Calculated properties

| compound | space group | theory | result |
|---|---|---|---|
| MgZnPb | P6₃/mmc | LDA | near-Fermi-level density of states (DOS, window half-width ≈ 0.2 eV) 0.375 states/eV per atom |
| double perovskite Ba₂CuOsO₆ | - | TM | near-Fermi-level density of states (DOS, window half-width ≈ 0.2 eV) 0.673 states/eV per atom; degree of spin polarisation around EF 56.54 %; maximum spin magnetic moment on a single atom 0.956 μB |
| ZrScGa₄ | P6/mmm | PBEsol | near-Fermi-level density of states (DOS, window half-width ≈ 0.2 eV) 0.285 states/eV per atom |
| WNi₈ | I4/mmm | r²SCAN | near-Fermi-level density of states (DOS, window half-width ≈ 0.2 eV) 1.180 states/eV per atom; isotropic shear modulus μ (Hill approximation) 97.93 GPa; VRH-averaged elastic modulus E 259.2 GPa; c11 410.0 GPa; c12 115.0 GPa; c13 207.8 GPa |